We ran DFT-r2SCAN on the recoil ejection of Br from the surface of H-passivated Si(111) (one H per top-layer Si) after substitution of Br for H at 0.9 nm⁻² (PKA: outermost Br with 1 Br–Si bond to the surface, direction: outward normal, cell: 1.15 nm², temperature: 0 K) (remark: this method missed its lab check on differences between elements' cohesive energies) and found that its unrelaxed binding energy of Br (cost of removal as a neutral atom, all atoms fixed) is 3.69 eV.

When the recoil ejection of GeH from the surface of slab of Si0.5Ge0.5(100)-(2×1) with one H at each end of every surface dimer (kick 25° from the outward normal at a random open azimuth to the group GeH as a whole, which has 2 Ge-Ge and 1 Ge-Si bonds to the surface and whose Ge lies 1.45 Å below the highest atom, 1.22 nm² cell at 0 K) is calculated with r²SCAN+rVV10 on r²SCAN geometries (remark: not checked against measurements), the neutral GeH removal energy at frozen geometry is 6.19 eV.